Computed values

Crystal  Symmetry  System  experiment  Method  Result
InScYN3  Cmmm  -  -  PBE  density 6.095 g/cm^3; mean NN distance 2.300 angstrom; lattice parameter a 4.738 angstrom; lattice parameter b 14.15 angstrom; c lattice constant 4.726 angstrom
Sb3B4N7  Cm  at 2 gigapascals  -  r2SCAN+rVV10  density 5.221 g/cm^3; mean NN distance 1.556 angstrom; avg. NN distance at the Sb site (3 neighbors) 2.158 angstrom
CuAu-ordered In0.5Ga0.5P  P-4m2  -  -  PBEsol  density 4.519 g/cm^3; mean NN distance 2.417 angstrom; lattice parameter a 3.990 angstrom; c lattice constant 5.689 angstrom; avg. NN distance at the P site (4 neighbors) 2.452 angstrom
MgZn4Se5  R3m  -  -  PBEsol  density 4.884 g/cm^3; mean NN distance 2.451 angstrom; lattice parameter a 4.024 angstrom; c lattice constant 49.50 angstrom; avg. NN distance at the Mg site (4 neighbors) 2.531 angstrom
Sn3TeSSe4  Cm  -  -  PBEsol  density 5.847 g/cm^3; mean NN distance 2.680 angstrom; lattice parameter a 6.642 angstrom; lattice parameter b 11.51 angstrom; c lattice constant 6.180 angstrom; β (conventional cell) 90.43 degrees
RuGe  F-43m  -  -  PBE  density 6.962 g/cm^3; mean NN distance 2.378 angstrom; lattice parameter a 5.493 angstrom; d_min(Ru–any atom) 2.378 angstrom
B2 CoTi  -  -  a = 2.991 Å (bcc, X-ray diffraction)  PBE  density 6.697 g/cm^3; mean NN distance 2.581 angstrom; lattice parameter a 2.981 angstrom; avg. NN distance at the Ti site (8 neighbors) 2.581 angstrom
Al2GaP3  Cmc21  ordered Cmc21 structure with 56% unlike-atom pairs  -  PBE  density 2.873 g/cm^3; mean NN distance 2.380 angstrom; lattice parameter a 3.887 angstrom; lattice parameter b 20.17 angstrom; c lattice constant 6.386 angstrom
Hg6S4SeTe  P3m1  -  -  PBEsol  density 7.747 g/cm^3; mean NN distance 2.577 angstrom; lattice parameter a 4.258 angstrom; c lattice constant 21.00 angstrom; avg. NN distance at the Hg site (4 neighbors) 2.618 angstrom
ordered Ta1.5Nb1.5Ga  Pmm2  -  -  PBEsol  density 11.85 g/cm^3; mean NN distance 2.611 angstrom; lattice parameter a 5.068 angstrom; lattice parameter b 5.183 angstrom; c lattice constant 5.125 angstrom; avg. NN distance at the Ga site (12 neighbors) 2.866 angstrom
RuB2  Fddd  -  RuB2 (Pmmn): density = 7.567 g/cm³ (X-ray)  PBE  density 7.571 g/cm^3; mean NN distance 2.026 angstrom; lattice parameter a 3.990 angstrom; lattice parameter b 6.625 angstrom; c lattice constant 8.145 angstrom; avg. NN distance at the B site (10 neighbors) 2.309 angstrom
rock-salt ScAs  Fm-3m  -  a = 5.487 Å (NaCl type)  PBEsol  density 5.027 g/cm^3; mean NN distance 2.705 angstrom; lattice parameter a 5.411 angstrom; avg. NN distance at the As site (6 neighbors) 2.705 angstrom